DFT results

1. orthorhombic V4SiTe4 (#55): r2SCAN+rVV10 average frequency weighted by the V partial VDOS 243 1/cm, average frequency weighted by the Si partial VDOS 421 1/cm, average frequency weighted by the Te partial VDOS 108 1/cm
2. tetragonal Y5P4S (#87): r2SCAN median phonon energy weighted by contribution to the resistivity at 77 K 18 meV